First-principles data

We ran r2SCAN meta-GGA on BaAu$_{3}$Bi$_{3}$ (0001) (space group P6$_{3}$/m, No. 176) (12.0 Å film) and found that its N(E) within ~0.2 eV of E$_{F}$ is 0.257 states/eV per atom.

We ran r2SCAN meta-GGA on a neutral niobium-site vacancy (site 3 of 3) in TaNb$_{2}$C$_{3}$ (space group C2/m, No. 12) (36-atom cell) and found that its N(E) within ~0.4 eV of E$_{F}$ is 0.281 states/eV per atom.

We ran r2SCAN meta-GGA on a neutral zinc-on-tin antisite in ScZnSn (space group Pnma, No. 62) (24-atom cell) and found that its average outward relaxation of the first-neighbor shell around the defect is -0.128 Å and its largest displacement magnitude among host-lattice atoms is 0.356 Å.

When an yttrium-on-europium substitution in EuPt$_{4}$In (space group F$\bar{4}$3m, No. 216) (1 in 4) is calculated with r2SCAN meta-GGA, the substitution energy is -0.51 eV.

When a lithium-on-germanium substitution in L12 Fe$_{3}$Ge (1 in 8) is calculated with GGA-PBEsol, the N(E) within ~0.4 eV of E$_{F}$ is 0.766 states/eV per atom, the spin polarisation near the Fermi level is -43.44 % and the maximum local spin moment is 2.280 μ_B.

We ran HSE06 hybrid DFT on a tungsten-on-niobium substitution in YNb$_{2}$Pd$_{9}$ (space group P4/mmm, No. 123) (1 in 8) and found that its N(E) within ~0.4 eV of E$_{F}$ is 0.706 states/eV per atom.

We ran r²SCAN+SOC on the (010) surface of YZrSe3 (space group P21/m) (3.8 Å film) and found that its EA is 4.13 eV.

We ran PET-MAD-S 1.6 (machine-learned potential) on ScAl$_{2}$Te$_{4}$ (space group Imma, No. 74) and found that its Debye temperature from elastic constants is 228.0 K.